DFT results

## individual In adatom at the Ru(0001) B-step with triangular microfacets
r2SCAN+rVV10 results
remark: this method missed its lab check on barriers; the slab's magnetism may be an artefact
terrace hopping barrier, upper terrace: 0.085 eV
migration barrier along the step bottom, by hopping: 0.309 eV
ESB for a descending hop (descent transition state relative to terrace transition state): 0.448 eV